Calculated properties

When MnCo2P in Fm-3m is calculated with DFT-r2SCAN, the mean atomic volume is 10.9 Å3/atom.
When MnAl<sub>2</sub>Si in P6<sub>3</sub>/mmc, #194 is calculated with DFT-r2SCAN, the largest site-resolved magnetic moment is 0.80 μB, the magnetic polarization J is 0.00 T, the modulus of the electron spin polarization P(E<sub>F</sub>) is 0.00 % and the energetic preference for ferromagnetism over the lowest-lying alternative ordering is -12 meV per magnetic atom.
We ran r2SCAN+rVV10 on Si<sub>4</sub>SO<sub>10</sub> in C2, #5 and found that its mean atomic volume is 15.1 Å3/atom.
We ran DFT-r2SCAN on Hf<sub>4</sub>VO<sub>8</sub> in Pmmn, #59 and found that its E<sub>form</sub> is -3.35 eV atom⁻¹.
When TlMg2OsO6 in R-3 is calculated with DFT-HSE06, the magnetization M is 0.00 μB/atom.
When the (100) surface of MgTe in P42/mnm is calculated with r2SCAN+rVV10, the E<sub>vac</sub> − E<sub>VBM</sub> is 6.20 eV.
We ran DFT-r2SCAN on ZnTa<sub>2</sub>N<sub>4</sub> in Ima2, #46 and found that its D<sub>calc</sub> is 9.58 g/cm3, its formation energy with respect to competing phases is 24 meV/atom and its E<sub>coh</sub> is 6.22 eV atom⁻¹.
We ran DFT-r2SCAN on Co<sub>2</sub>Zr<sub>2</sub>TaN<sub>5</sub> in C2/m, #12 and found that its mean atomic volume is 11.1 Å3/atom.